Computed values

We ran DFT-r2SCAN on V_O filled by one H in low-density amorphous InGaZnO4 (mass density 4.75 g/cm³) (total charge 0, r(H–Ga) = 1.63 Å, r(H–Zn) = 1.74 Å, r(H···O) = 2.71 Å to the nearest O) (remark: a learned potential made the glass) and found that its Bader charge of the hydrogen atom is -0.45 e. We ran DFT-r2SCAN on interstitial H (H(i)) diffusion in zirconium boride (P6/mmm) (at the highest-energy saddle point for 3D diffusion, H coordinated by 2 B) and found that its net Bader charge of hydrogen is -0.77 e and its QTAIM atomic basin volume of H is 4.0 Å³. We ran DFT-r2SCAN on interstitial H in Pd (Fm-3m) (another low site, H next to 6 Pd, 1.96 Å from the nearest ideal Pd site) (remark: run without spin, though r2SCAN would give the crystal moments) and found that its net Bader charge of hydrogen is -0.04 e and its QTAIM atomic basin volume of H is 2.6 Å³. We ran DFT-r2SCAN on interstitial H (H(i)) diffusion in nickel monoaluminide (Pm-3m) (highest saddle point along the three-dimensional migration path, H adjacent to 1 Ni and 2 Al) and found that its net Bader charge of hydrogen is -0.69 e and its QTAIM atomic basin volume of H is 4.5 Å³. When H at a vacancy trap on the Mo sublattice of intermetallic Mo3Al (Pm-3n) (H adjacent to 3 Mo and 1 Al) is calculated with DFT-r2SCAN, the net Bader charge of hydrogen is -0.44 e and the QTAIM atomic basin volume of H is 5.0 Å³. When one H atom captured in an O vacancy in a-InGaZnO_x (In:Ga:Zn = 1:3:2) (H attached to Ga (1.62 Å) and a second Ga (1.84 Å), 2.83 Å from the closest O, charge state q = 0) is calculated with DFT-r2SCAN (remark: a learned potential made the glass), the Bader charge of the hydrogen atom is -0.40 e. We ran DFT-r2SCAN on H_i defect in amorphous In-Zn oxide, cation ratio In:Zn = 1:5 (0 charge state, H coordinated by three Zn (1.71, 1.82, 2.12 Å) and 2.51 Å from the closest O) (remark: a learned potential made the glass) and found that its Bader charge of the hydrogen atom is -0.29 e. When an O vacancy with one H inside, in amorphous InGaO (cation ratio In:Ga = 1:1) (total charge 0, r(H–Ga) = 1.61 Å, r(H–In) = 2.07 Å, r(H···O) = 2.57 Å to the nearest O) is calculated with DFT-r2SCAN (remark: a learned potential made the glass), the Bader charge of the hydrogen atom is -0.46 e. When hydrogen interstitial defect in amorphous In-Ga-Zn oxide of metal composition In:Ga:Zn = 1:3:6 (H attached to Zn (1.76 Å) and a second Zn (1.80 Å), 2.22 Å from the closest O, charge state q = 0) is calculated with DFT-r2SCAN (remark: a learned potential made the glass), the Bader charge of the hydrogen atom is -0.19 e. When H at a vacancy trap on the Zr sublattice of zirconium disilicide (Cmcm) (H adjacent to 1 Si and 1 Zr) is calculated with DFT-r2SCAN, the net Bader charge of hydrogen is -0.59 e and the QTAIM atomic basin volume of H is 6.1 Å³. When interstitial H (H(i)) diffusion in tantalum(III) nitride (P-6m2) (highest saddle point for 3D diffusion, H coordinated by 1 N, host N displaced from lattice sites) is calculated with DFT-r2SCAN, the net Bader charge of hydrogen is 0.11 e and the QTAIM atomic basin volume of H is 1.8 Å³. We ran DFT-r2SCAN on an O vacancy with one H inside, in amorphous InGaO (cation ratio In:Ga = 1:2) (total charge 0, r(H–Ga) = 1.70 Å, r(H–In) = 1.83 Å, r(H···O) = 2.25 Å to the nearest O) (remark: a learned potential made the glass) and found that its Bader charge of the hydrogen atom is -0.43 e. When hydrogen interstitial defect in amorphous In-Ga-Zn oxide of metal composition In:Ga:Zn = 1:2:1 (total charge 0, r(Zn–H) = 1.72 Å, r(H···O) = 2.29 Å to the nearest O) is calculated with DFT-r2SCAN (remark: a learned potential made the glass), the Bader charge of the hydrogen atom is -0.11 e. When H trapped at a vacancy of Mo in MoC (P-6m2) (H next to 1 C) is calculated with DFT-r2SCAN, the net Bader charge of hydrogen is 0.05 e and the QTAIM atomic basin volume of H is 3.4 Å³. When an interstitial H atom (H(i)) in elemental rhodium (Fm-3m) (lowest-energy site, H coordinated by 6 Rh) is calculated with DFT-r2SCAN, the net Bader charge of hydrogen is -0.08 e and the QTAIM atomic basin volume of H is 2.3 Å³. When cleavage along a (100) plane decorated with H interstitials in molybdenum (Im-3m) (H in the uncleaved crystal, H areal density 10.07 nm⁻², i.e. 1 per 2D primitive cell, uncharged cell, interlayer spacing 1.58 Å at the cut) is calculated with DFT-r2SCAN (remark: r2SCAN probably overstates the clean faces' magnetism), the net Bader charge of hydrogen is -0.53 e, the shortest hydrogen-molybdenum distance is 1.869 Å and the expansion perpendicular to the sheet is 0.25 Å. We ran DFT-r2SCAN on one H atom captured in an O vacancy in a-InGaZnO_x (In:Ga:Zn = 1:1:4) (total charge 0, r(H–Ga) = 1.68 Å, r(H–Zn) = 1.75 Å, r(H···O) = 2.78 Å to the nearest O) (remark: a learned potential made the glass) and found that its Bader charge of the hydrogen atom is -0.47 e. When interstitial H at the inversion domain boundary of the type IDB* on (10-10) in AlN (P63mc) (charge +1) is calculated with DFT-r2SCAN, the net atomic charge of H from Bader analysis, lowest-energy site in the fault is 0.28 e, the nearest-neighbour distance of H at the lowest-energy site in the fault is 1.021 Å, the Bader charge of H far from the fault is 0.24 e and the nearest-neighbor distance of H far from the fault is 1.01 Å. When an O vacancy occupied by a single H atom in a-Ga2O3 (H attached to Ga (1.70 Å) and a second Ga (1.71 Å), 2.37 Å from the closest O, charge state q = 0) is calculated with DFT-r2SCAN (remark: a learned potential made the glass), the Bader charge of the hydrogen atom is -0.45 e. We ran DFT-r2SCAN on one additional H atom incorporated in an amorphous Cu50Zr50 matrix (in one simulation cell, at the energetically most favorable site, 2.04, 2.08, 2.11 and 2.11 Å from neighboring Zr atoms) (remark: a learned potential made the glass) and found that its QTAIM charge on H is -0.79 e, its partial atomic volume Ω_H (rough estimate) is 1.7 Å³, its change in the cell's magnetic moment on adding H is -0.06 μB and its max. displacement u_max of the host atoms (reached by Zr) is 0.09 Å. When hydrogen interstitial defect in amorphous In-Ga-Zn oxide of metal composition In:Ga:Zn = 4:2:3 (total charge 0, r(Zn–H) = 1.78 Å, r(H···O) = 2.09 Å to the nearest O) is calculated with DFT-r2SCAN (remark: a learned potential made the glass), the Bader charge of the hydrogen atom is -0.06 e. We ran DFT-r2SCAN on interstitial H (H(i)) diffusion in dinickel silicide (Pnma) (highest saddle point along the three-dimensional migration path, H adjacent to 3 Ni and 1 Si) and found that its net Bader charge of hydrogen is -0.40 e and its QTAIM atomic basin volume of H is 3.1 Å³. We ran DFT-r2SCAN on interstitial H in amorphous In-Ga-Zn oxide (In:Ga:Zn = 1:1:2) (charge 0, with H bonded to Zn at 1.67 Å, In at 2.19 Å, and 2.17 Å from the nearest O) (remark: a learned potential made the glass) and found that its Bader charge of the hydrogen atom is -0.20 e. When one H atom captured in an O vacancy in a-InGaZnO_x (In:Ga:Zn = 3:1:2) (defect charge state 0, H forming bonds of 1.74 Å with Zn and of 1.87 and 2.37 Å with In, minimum H–O separation 2.60 Å) is calculated with DFT-r2SCAN (remark: a learned potential made the glass), the Bader charge of the hydrogen atom is -0.48 e. We ran DFT-r2SCAN on H trapped at a vacancy of Ta in TaB2 (P6/mmm) (H next to 1 B) (remark: the real crystal is probably full of vacancies, unlike this ideal one) and found that its net Bader charge of hydrogen is -0.34 e and its QTAIM atomic basin volume of H is 3.9 Å³. When H trapped at a vacancy in Re (P63/mmc) (H next to 3 Re) is calculated with DFT-r2SCAN, the net Bader charge of hydrogen is -0.29 e and the QTAIM atomic basin volume of H is 4.3 Å³. We ran DFT-r2SCAN on an O vacancy with one H inside, in amorphous GaZnO (cation ratio Ga:Zn = 1:1) (H attached to Ga (1.63 Å) and a second Ga (2.03 Å), 2.85 Å from the closest O, charge state q = 0) (remark: a learned potential made the glass) and found that its Bader charge of the hydrogen atom is -0.39 e. When hydrogen interstitial defect in amorphous In-Ga-Zn oxide of metal composition In:Ga:Zn = 2:3:1 (total charge 0, r(Zn–H) = 1.76 Å, r(H···O) = 2.26 Å to the nearest O) is calculated with DFT-r2SCAN (remark: a learned potential made the glass), the Bader charge of the hydrogen atom is -0.08 e. We ran DFT-r2SCAN on interstitial H atom at an intrinsic stacking fault (ISF) on (111) in iridium (Fm-3m) and found that its net atomic charge of H from Bader analysis, lowest-energy site in the fault is -0.07 e, its nearest-neighbour distance of H at the lowest-energy site in the fault is 1.975 Å, its Bader charge of H far from the fault is -0.02 e, its nearest-neighbor distance of H far from the fault is 1.968 Å and its V_rel (far from the fault) is 2.6 Å³. We ran DFT-r2SCAN on one additional H atom incorporated in an amorphous Ti35Si22N43 matrix (in one cell, at the highest saddle of the easiest endless path, with nearby atoms N 1.41, Ti 1.82, Ti 2.19 Å away) (remark: a learned potential made the glass) and found that its QTAIM charge on H is -0.11 e, its partial atomic volume Ω_H (rough estimate) is 0.9 Å³, its change in the cell's magnetic moment on adding H is 0.22 μB and its max. displacement u_max of the host atoms (reached by Ti) is 0.14 Å. We ran DFT-r2SCAN on H migration by the interstitial mechanism in VSi2 (P6222) (at the highest saddle for diffusion in three dimensions, H next to 2 Si and 1 V) and found that its net Bader charge of hydrogen is -0.86 e and its QTAIM atomic basin volume of H is 4.6 Å³. We ran DFT-r2SCAN on an O vacancy with one H inside, in amorphous GaZnO (cation ratio Ga:Zn = 1:2) (H attached to Zn (1.66 Å) and a second Zn (1.70 Å), 2.62 Å from the closest O, charge state q = 0) (remark: a learned potential made the glass) and found that its Bader charge of the hydrogen atom is -0.43 e.